cubic CoSi in P213, C atoms randomly occupying interstitial sites, 6.2 per 100 lattice sites, begun with parallel moments
functional: DFT (PBEsol)
remark: the interstitials may not be on their most stable site; a cell changed shape, which a film might not allow; not fully relaxed
smallest nearest-neighbour separation between carbon atoms: 2.49 angstrom
minimum interatomic distance r_min for C-Co pairs: 1.82 angstrom
minimum interatomic distance r_min for C-Si pairs: 1.79 angstrom
smallest nearest-neighbour separation between cobalt atoms: 2.33 angstrom
minimum interatomic distance r_min for Co-Si pairs: 2.12 angstrom
smallest nearest-neighbour separation between silicon atoms: 2.45 angstrom

Ti60C15N25 with an amorphous structure, melt-quenched
functional: DFT (PBEsol)
remark: some light atoms bonded to each other; not fully relaxed; a learned potential made the glass
min. C–C NN distance: 1.42 angstrom
shortest d(C–N): 2.45 angstrom
shortest d(C–Ti): 1.92 angstrom
min. N–N NN distance: 2.51 angstrom
shortest d(N–Ti): 1.91 angstrom
min. Ti–Ti NN distance: 2.45 angstrom

Ta72Si18C10 with an amorphous structure, melt-quenched
functional: DFT (PBEsol)
remark: a learned potential made the glass
min. C–C NN distance: 2.55 angstrom
shortest d(C–Si): 2.88 angstrom
shortest d(C–Ta): 2.05 angstrom
min. Si–Si NN distance: 2.40 angstrom
shortest d(Si–Ta): 2.45 angstrom
min. Ta–Ta NN distance: 2.45 angstrom

Ru72Ta18C10 with an amorphous structure, melt-quenched
functional: DFT (PBEsol)
remark: a learned potential made the glass
min. C–C NN distance: 3.02 angstrom
shortest d(C–Ta): 2.14 angstrom
shortest d(C–Ru): 1.96 angstrom
min. Ta–Ta NN distance: 2.87 angstrom
shortest d(Ta–Ru): 2.44 angstrom
min. Ru–Ru NN distance: 2.35 angstrom

Mo45Si30C25 with an amorphous structure, melt-quenched
functional: DFT (PBEsol)
remark: some light atoms bonded to each other; a learned potential made the glass
min. C–C NN distance: 1.40 angstrom
shortest d(C–Si): 1.85 angstrom
shortest d(C–Mo): 1.98 angstrom
min. Si–Si NN distance: 2.30 angstrom
shortest d(Si–Mo): 2.37 angstrom
min. Mo–Mo NN distance: 2.49 angstrom